Computed values

compound  symmetry  functional  result
Ni2HfAl  P63/mmc  r2SCAN meta-GGA  Ni 3d partial density of states at the Fermi level per eV per Ni atom 0.35; Hf 5d partial density of states at the Fermi level per eV per Hf atom 0.75; Al 3p partial density of states at the Fermi level per eV per Al atom 0.63
Ni4PtCu4  I4/mmm  r2SCAN meta-GGA  E_f 0.0 eV per atom